Experimentally, AgGaO2 (β, Pna21) has a band gap of 2.1 eV. Experimentally, AgGaO2 (β, cristobalite type) has a band gap of 2.18 eV. AgGaO2 in P-4m2 was studied in HSE06 hybrid DFT, where its calculated direct band gap equals 1.72 eV and its calculated SOC-corrected band gap equals 1.63 eV.
MgWN₂ (magnesium tungsten nitride) in P-6m2 was studied in r2SCAN meta-GGA, where its formation energy per atom equals -1.05 eV atom⁻¹.
Hg4Zn3BeSe8 in P1 was studied in r²SCAN+rVV10, where its bulk modulus B0 equals 61 GPa.
Within HSE06 hybrid DFT, Cd4Al6O13 in I-43m is found to have a calculated band gap of 3.89 eV.
AgAu₂TaTe₄ (silver gold tantalum telluride) in P-42m was studied in r²SCAN+rVV10, where its formation energy per atom equals -0.20 eV atom⁻¹.
La3Zn22 in I41/amd was studied in r²SCAN+rVV10, where its volumetric mass density equals 7.50 g/cm^3, its energy above the convex hull of competing phases equals -4 meV per atom, its cohesive energy (E_coh) equals 2.30 eV atom⁻¹ and its DOS(EF) equals 0.29 per eV per atom.
Within r2SCAN meta-GGA, Ag7 Al7 F32 Mg1 Ru1 in P1 is found to have an atomic volume of 12.3 Å³/atom.
nisbite (NiSb₂) was studied in r2SCAN meta-GGA, where its bulk modulus B0 equals 96 GPa.
As2 Hf3 Si3 Te1 in P4/nmm was studied in r2SCAN meta-GGA, where its atomic volume equals 19.4 Å³/atom.
A (0001) slab of Pb₂ScHf₆N₆ (lead scandium hafnium nitride) in P-3m1 (slab: large) was studied in RPBE, where its RPBE adsorption energy of O equals -1.41 eV.
Within r²SCAN+rVV10, a (11-26) slab of PbHgS₂ (lead mercury sulfide) in R-3m is found to have a surface energy per unit area of 0.41 J/m².
AgCuAl₂S₄ (silver copper aluminum sulfide) in I-4 was studied in HSE06 hybrid DFT, where its calculated direct band gap equals 3.07 eV and its calculated SOC-corrected band gap equals 3.06 eV.
Hf3 Mo1 O24 P6 W1 in R3 was studied in r²SCAN+U, where its formation energy per atom equals -2.80 eV atom⁻¹.
Within HSE06 hybrid DFT, InAlS₃ (indium aluminum sulfide) in P6₁ is found to have a calculated direct band gap of 3.56 eV, a volumetric mass density of 3.29 g/cm^3 and an energy above the convex hull of competing phases of -16 meV per atom.
Ca₆Bi₂S₉ (calcium bismuth sulfide) in P-31m was studied in r²SCAN+rVV10, where its bulk modulus B0 equals 58 GPa.
F2 O1 Ru1 in Cc was studied in r2SCAN meta-GGA, where its maximum magnetic moment on an individual atom equals 0.64 μ_B, its magnetization equals 0.00 T and its energy change from FM to the most stable non-FM ordering equals -56 meV per magnetic atom.
Within DFT (PBEsol), a (201) slab of V₃O (vanadium oxide) in C2/m is found to have a surface energy per unit area of 2.26 J/m².
A (10-14) slab of CuHf₂N₃ (copper hafnium nitride) in R-3m was studied in r2SCAN meta-GGA, where its surface energy per unit area equals 1.47 J/m².
Within r²SCAN+rVV10, a (11-20) slab of KAuF₆ (potassium gold fluoride) in R-3 is found to have an ionization energy (IE) calculated with a semilocal XC functional of 9.50 eV and an electron affinity χ from a semilocal functional of 6.75 eV.
Within r2SCAN meta-GGA, a (013) slab of intermetallic Ir₂In₂Sn in Pcca (remark: perhaps lowered by a distortion) is found to have a surface energy per unit area of 1.27 J/m².
Within r2SCAN meta-GGA, intermetallic Ta₂WAu in P4₂/mmc is found to have an atomic volume of 17.1 Å³/atom.
The (21-30) surface of Zr2GaN in P63/mmc was studied in r2SCAN meta-GGA, where its electron work function equals 3.08 eV.
Within r²SCAN+rVV10, BaAgP (barium silver phosphide) in P6₃/mmc is found to have a calculated band gap of 0.38 eV.
Within HSE06 hybrid DFT, AgCuZnSiS4 in I-4 is found to have an atomic volume of 19.6 Å³/atom.
A (10-10) slab of Au1 In2 K1 S3 Se1 in P3m1 was studied in r²SCAN+rVV10, where its surface energy per unit area equals 0.56 J/m².
Ge2 O6 Ti1 in P4₂/mnm was studied in HSE06 hybrid DFT, where its calculated direct band gap equals 3.28 eV.
Within r²SCAN+U, Ge1 Ni4 O6 in P-3m1 (remark: the magnetic order is undecided) is found to have a net spin moment of 0.18 μ_B/atom.
Within HSE06 hybrid DFT, In(SeH)Se in Cc is found to have a calculated direct band gap of 2.17 eV and a calculated SOC-corrected band gap of 2.12 eV.
intermetallic Pt₄Zn₁₁Al in P4/mmm was studied in r2SCAN meta-GGA, where its shear elastic modulus equals 64 GPa and its E equals 168 GPa.
TlSnF₃ (thallium tin fluoride) in R3c was studied in r2SCAN meta-GGA, where its volumetric mass density equals 6.15 g/cm^3, its energy above the convex hull of competing phases equals 27 meV per atom and its cohesive energy (E_coh) equals 3.81 eV atom⁻¹.
Within r²SCAN+rVV10, Cl8 Li1 O4 Sc1 U2 in P-1 is found to have a net spin moment of 0.00 μ_B/atom.
Within r2SCAN meta-GGA, NiGaSi (nickel gallium silicide) in R-3m is found to have a formation energy per atom of -0.38 eV atom⁻¹.